DFT results

compound, symmetry, theory, remark, formation energy [eV/atom], lab value
Nb6W, "C2/m, monoclinic", MACE-MPA-0 (machine-learned potential), -, -0.01, -
MnAlSi, "I4mm, tetragonal", r2SCAN, -, -0.30, -
GeSi11, "Pmm2, orthorhombic", PET-OMAD-S (machine-learned potential), -, 0.00, -
CdSnSiO5, "C2/c, monoclinic", HSE06, -, -2.02, -
Rb3Cd2Cl7, I4/mmm, r2SCAN, -, -1.84, -
CuAu-ordered CuGaSe2, -, LDA, -, -0.38, CuGaSe2 (I-42d): formation enthalpy = -316.6 kJ/mol
RePtMo2S8, "P-6m2, hexagonal", r2SCAN+D3(BJ), -, -0.58, -
Na2Hf3ZrN6, Cm, r2SCAN, -, -1.65, -
Cd6ZnSe7, R3m, PET-OMat-S (machine-learned potential), -, -0.63, -
YAlPAs, "P3m1, trigonal", WC, -, -0.67, -
Ag2HgSiTe4, I-42m, OFR2, -, -0.10, -
FeMg2, "Cmcm, orthorhombic", rMS-RPBEl, doubtful: it includes the strain energy of another functional's geometry, 0.21, -